Simulation summary

Q: What does r²SCAN give for iridium tin selenide (IrSnSe$_{4}$) in C2/m ((100) biaxial strain, ε$_{∥}$ = +1.6%, ε$_{⊥}$ = 0)?
A: The calculated band gap is 0.00 eV.

Task: estimate the HSE result for KRbMg$_{3}$GeP$_{4}$ in P2 (ε_[001] = +2.4%, uniaxial).
Answer: calculated band gap 1.66 eV

Task: estimate the HSE result for LiSr2AgSb2 in P-6m2.
Answer: calculated band gap 0.89 eV

Task: estimate the HISS result for intermetallic Ag$_{3}$AuSn$_{2}$ in P$\bar{3}$m1 (using the Pd$_{3}$AuSn$_{2}$ cell parameters).
Answer: calculated band gap 0.00 eV

Q: What does r²SCAN give for anticotunnite lithia (uniaxial ε_[010] = +1%, ε$_{⊥}$ = 0)?
A: The calculated band gap is 6.46 eV.
Experimentally, unstrained Li2O (Fm-3m) has a band gap of 8.0 eV (single crystal).

Q: What does RS-DDH give for Rb$_{2}$TaSI$_{5}$ in I4mm?
A: The calculated band gap is 2.55 eV.

Q: What does TPSSh give for marcasite-type iron diselenide (P = 4 GPa)?
A: The calculated band gap is 1.37 eV.
Experimentally, FeSe2 (orthorhombic, Pnnm) at ambient pressure has a band gap of 1.0 eV.

Task: estimate the rVV10 result for Cu$_{2}$VTeS$_{3}$ in Cm ((001) in-plane biaxial strain of -0.75%).
Answer: calculated band gap 0.00 eV